DFT results

Crystal; Space group; Functional; Result
MgNiCoF6; P-31c; r2SCAN+U; "Curie temperature 34 K; mean field temperature 48 K; Curie Weiss temperature -46 K; magnon bandwidth 13 meV; spin wave stiffness 104 meV Å²; exchange stiffness 0.42 pJ/m"
Cs2Eu(CO3)2; R-3m; r2SCAN meta-GGA; computed band gap 0.8 eV
LaNiPd; P-6m2; r2SCAN meta-GGA; resistivity times mean free path along worst axis 19.6 ×10⁻¹⁶ Ω m²
Ag5Au3; I-4m2; r2SCAN meta-GGA; "absorption of a small sphere in water (400 to 700 nm) 42 μm²/μm³; absorption of a small sphere in water (700 to 1350 nm) 0.71 μm²/μm³"
Tl3In2Br6; C2/m; r2SCAN+rVV10; states at the Fermi level 0.099 per eV per atom
V4NiGa; Cmmm; r2SCAN meta-GGA; "interband ε2 (3 eV) 21; interband ε2 (5 eV) 11"
C14H7ClN4O5; P-1; r2SCAN+rVV10; energy of formation -0.1 eV/atom
C16H15NO5S; P-1; r2SCAN+rVV10; distance to the next valence band 0.17 eV
PdIBr; P2_1/c; r2SCAN+rVV10; "hole mass (along b) 0.59 m_e; hole mass (along [101]) 0.72 m_e; hole mass (along [10−1]) 5.0 m_e"
MgAl2Br8; C2/c; r2SCAN+rVV10; "nearest neighbours (Al–Br) 2.26 Å; nearest neighbours (Mg–Br) 2.66 Å"
ScZrTi2Bi2; I4mm; r2SCAN meta-GGA; "quadrupole coupling size (Zr) 30.1 MHz; highest NQR line (Zr) 9.02 MHz; field gradient Vzz (Ti) -2.93 ×10²¹ V/m²; field gradient's asymmetry (Ti) 0.17; quadrupole coupling size (Ti) 17.5 MHz; highest NQR line (Ti) 3.74 MHz"
CaPdGe; Pnma; HSE06 hybrid DFT; computed band gap 0.0 eV
LaRhPdAu; Pmmm; r2SCAN meta-GGA; resistivity times mean free path along worst axis 19.0 ×10⁻¹⁶ Ω m²
ScTi4Te8; R-3m; r2SCAN+rVV10; energy of formation -0.9 eV/atom
HfTi2GaC; P4/mmm; r2SCAN meta-GGA; "reflectance (450 nm) 56 %; reflectance (550 nm) 51 %; reflectance (633 nm) 45 %; reflectance (650 nm) 44 %"
Ba4Zn3Ge5; P-6m2; r2SCAN meta-GGA; "absorption of a small sphere in water (400 to 700 nm) 15 μm²/μm³; absorption of a small sphere in water (700 to 1350 nm) 5.6 μm²/μm³"
CaMgPtGa; C2/m; r2SCAN meta-GGA; "colour CIELAB (L*) 80; colour CIELAB (a*) 4; colour CIELAB (b*) 1; colour CIELAB (C*) 4"
RbTlZn2Br6; C2/c; r2SCAN+rVV10; "mean Bader basin volume (Rb) 30.0 Å³; mean Bader basin volume (Tl) 32.1 Å³; mean Bader basin volume (Zn) 13.2 Å³; mean Bader basin volume (Br) 39.4 Å³"
C18H32O22Y2; P-1; r2SCAN+rVV10; bulk modulus 26 GPa
RbCuPdF5; Imma; HSE06 hybrid DFT; computed least direct gap 2.32 eV
Th2Cd3Sn3; Pmmm; r2SCAN meta-GGA; "plasma frequency 4.97 eV; rms Fermi velocity 6.85 ×10⁵ m/s; resistivity times mean free path 14.8 ×10⁻¹⁶ Ω m²; lowest plasma frequency 4.73 eV; highest plasma frequency 5.23 eV; resistivity times mean free path along best axis 13.4 ×10⁻¹⁶ Ω m²"
Y6FeGe2; P-62m; r2SCAN meta-GGA; "electrons per atom (filled shells, Ge 4p) 3.3; band centre from the Fermi level (filled shells, Ge 4p) -2.02 eV"
Gd2(CN2)NCl; Cmmm; r2SCAN meta-GGA; "hole mass (along c) 0.67 m_e; hole mass (along b) 3.1 m_e; hole mass (along a) 4.5 m_e"
Sc5Rh2; C2/c; r2SCAN meta-GGA; resistivity times mean free path along worst axis 41.0 ×10⁻¹⁶ Ω m²